DFT results

Crystal; Symmetry; Functional; Calculated least direct gap [eV]
monoclinic CdAu2GeTe2S2; C2, monoclinic; HSE; 2.08